Computed values

HfO₂ (#29), Hᵢ-Ti_Hf, charge 0, spin 1/2, about C1 symmetry, nucleus: O with 1 H at 0.97 Å, 1 Ti at 2.15 Å and 2 Hf at 2.25 to 2.29 Å, 2.15 Å from the atom with the most spin / r2SCAN on HSE06 geometries (remark: the electron may be partly the host's own) / quadrupole coupling eQVzz/h of ¹⁷O: -6.23 MHz / net spin on the atom (in its Voronoi cell): 0.009 electrons
Al-N bond breaking by HCl(aq) in AlN modeled as an AlCl₂(H₂O)-NHAl(OH)₂(H₂O) cluster, via initial addition of the incoming ligand to the metal, 1 M etchant as a preformed complex, 3 added explicit waters / r2SCAN-D4/SMD//B3LYP-D4 (remark: this method missed its lab check; a structure keeps a stray imaginary mode; the metal has fewer neighbors than in many solids, so may react far more easily than its film; the metal may hold too few waters; ωB97M-V's barriers on metals are below measured ones; forms with a further bridge, which can be much lower, were left out) / Gibbs energy barrier at 25 °C (largest rise from the reactants or any minimum reached first): 84.0 kJ/mol / log10 of the Eyring rate per bond in s⁻¹ (25 °C, 1 mol/L of preassociated etchant): -1.9
(100) face of bare copper, ordered monolayer of the alcohol C4H10O (R-OH → RO* + ½ H2, R = butyl), 5.26 × 10¹⁴ molecules/cm², 2 per cell / r2SCAN+rVV10 on rev-vdW-DF2 geometries (remark: this kind of calculation missed its lab check; such changes were mostly too negative) / change in work function on coating: -1.30 eV
a-GaZnO (Ga:Zn = 2:1), O atom (neighbours Ga at 1.85 Å (which has 4 O), Ga at 1.94 Å (5 O), Ga at 1.99 Å (4 O), Ga at 2.25 Å (5 O)), quenched sample no. 4, free of defects, convolved with a 1 eV broadening function, energies calibrated on the observed peak of ZnO / LAK with a full core hole on r2SCAN geometries (remark: such values missed their lab check; a learned potential made the glass) / onset of the O K-edge absorption (where the cross-section reaches 0.25 Mb): 532.99 eV / centroid of the O K-edge absorption (over 528 to 548 eV): 539.02 eV / peak energy of the O K-edge absorption (1st of 3 peaks): 534.8 eV / peak energy of the O K-edge absorption (2nd of 3 peaks): 538.0 eV / peak energy of the O K-edge absorption (3rd of 3 peaks): 539.7 eV
clean (0001) surface of cobalt, surface Co atom (bonded to 9 Co, and to F of the adsorbate; level with the adsorbate-free surface's top heavy atom; one of 7 alike) beside the adsorbed product of the step WF6 → WF5* + F*, at a coverage of 1.19/nm² / r2SCAN ΔSCF on r2SCAN+rVV10 geometries (remark: its lab check passed, but had no case like this; the product may have lower forms; about the mean of a spin-split line) / core-level Co 2p3/2 binding-energy shift (relative to the substrate's own line): -0.10 eV / initial-state part of the Co 2p3/2 shift (relative to the substrate's own line): -0.14 eV / final-state (screening) part of the Co 2p3/2 shift (relative to the substrate's own line): 0.04 eV
cubic rocksalt (B1) AlN with calcium and tin substituting 4.17% and 4.17% of the cations, respectively, cell and ions relaxed to zero stress, single Al₄₄Ca₂Sn₂N₄₈ SQS cell / r2SCAN (remark: the same calculation in HSE06 missed its lab check) / calculated band gap (counting any defect levels): 4.00 eV
bare GaN(10-10) surface, intact adsorbed TiCl4, at a coverage of 1.01/nm² / r2SCAN on r2SCAN+rVV10 geometries (remark: partly dissociated, with a bond stretched by over 18%) / shift of the vacuum level by the adsorbate (relative to the adsorbate-free surface): 0.53 eV
polar α-In₂Se₃-type monolayer Ga₂S₃ carrying a GaSe-type AlS monolayer on top, (1×1)/(1×1) supercell, polar-layer lattice strained to fit, out-of-plane dipole of the polar layer away from the GaSe-type AlS on its sixfold side / rev-vdW-DF2 (remark: not checked against measurements; this method probably binds layers somewhat too strongly) / interlayer binding energy: 17.17 meV/Å²
amorphous phase of In-Ga-Zn-O with 10:1:1 cation stoichiometry, O atom (bonded to 3 In; to 3 In and 1 Zn without the defect; 2.98 Å from the defect) at an O vacancy (charge +2; the missing O was bonded to 2 In and 1 Zn; nearest metals Zn at 1.9 Å, In at 2.2 Å, In at 2.3 Å, In at 3.2 Å and In at 3.5 Å) / r2SCAN (remark: not checked against measurements; a learned potential made the glass; without the cell's charged background, about 0.2 eV higher per unit of positive charge; with the core hole its sign may differ) / initial-state O 1s binding-energy shift (relative to its element's mean in the defect-free film): 0.44 eV / initial-state O 1s binding-energy shift (relative to the same atom without the defect): 0.13 eV
wz-CdS (P6_3mc) with 1.39% I substitution on the S sublattice, 2.8×10²⁰ cm⁻³, regular array of uncharged dopant atoms, r2SCAN+rVV10-optimized cell of the undoped host, spin-orbit effects omitted / TASK on r2SCAN geometries (remark: the same calculation in HSE06 missed its lab check) / optical effective mass along c (undoped host with as many electrons in rigid bands): 0.306 m_e / optical effective mass perpendicular to c (undoped host with as many electrons in rigid bands): 0.346 m_e
ordered In₀.₂₅Al₀.₇₅P (#215), Cd_In defect, alloy with ordered site occupancies / r2SCAN with HSE06 band edges (remark: may be too deep; the host's gap may be too narrow; only probably shallow; this method missed its lab check) / transition level above valence band (0/-1): 0.24 eV / transition level below conduction band (0/-1): 2.16 eV
amorphous In-Ga oxide (In:Ga = 1:2), O atom (neighbours In at 1.99 Å (which has 4 O), In at 2.02 Å (5 O), Ga at 2.05 Å (5 O); 2.85 Å from the defect) at an O vacancy (charge +2; the missing O was bonded to 1 In and 2 Ga; nearest metals Ga at 2.4 Å, In at 2.5 Å, Ga at 2.5 Å, In at 3.1 Å and Ga at 3.6 Å) / HSE06 ΔSCF on r2SCAN geometries (remark: not checked against measurements; a learned potential made the glass; includes a lasting rearrangement of the glass; without the cell's charged background, about 0.2 eV higher per unit of positive charge) / core-level O 1s binding-energy shift (relative to its element's mean in the defect-free film): -0.32 eV
O_i in amorphous InGaZnO₄ with a low mass density of 5.53 g/cm³, at a site where it rests at charge 0 as a peroxide ion, with O bonded to Zn at 1.89 Å, In at 2.10 Å, and O bonded to Ga at 1.88 Å, Zn at 2.13 Å, Fermi level at the conduction band minimum, against ½O2 / HISS (remark: a learned potential made the glass; not checked against measurements, and a related check on crystals missed; a single hole may be bound too weakly; one site in one model) / formation energy (charge -1): -0.07 eV
rutile GeO₂ (#136), V_Ge-Sn_Ge, in the lowest-lying minimum on its diffusion path / PBEsol (remark: a rival form or path lies close; not checked against measurements) / relaxation volume (charge -4, Fermi level at the valence band top): 18.9 Å³ / relaxation volume (charge -4, Fermi level at the conduction band bottom): -14.1 Å³
GaP, W_Ga defect, charge +1, spin 1, about Td symmetry, nucleus: Ga with 4 P at 2.36 to 2.37 Å, 7.71 Å from the atom with the most spin, mean of 12 alike / HSE06 / net spin on the atom (in its Voronoi cell): 0.001 electrons / net p spin on the atom (in its PAW sphere): 0.001 electrons
Ti-doped 2H-MoSe₂ (P63/mmc) with 4.17% of Mo sites substituted (6.7×10²⁰ cm⁻³), layered bulk crystal, periodic neutral dopants, pristine r2SCAN+rVV10 cell, no SOC / HSE06 on r2SCAN+rVV10 geometries (remark: not checked against measurements; its carriers are neither clearly free nor bound; the valence band edge is ill-defined) / shift on doping of the lowest level into which the valence band edge splits: -0.484 eV / spectral weight of the lowest level into which the valence band edge splits: 20 % / shift on doping of the second-lowest level into which the valence band edge splits: 0.252 eV / spectral weight of the second-lowest level into which the valence band edge splits: 78 %